compound	symmetry	case	functional	longest W bond length in the first coordination shell [Å]	relative change in the (100) interplanar spacing [%]
ordered W₀.₅Mo₀.₅Ni	#25	(100) biaxial strain, ε = +0.8%	DFT (PBEsol)	2.730	-0.598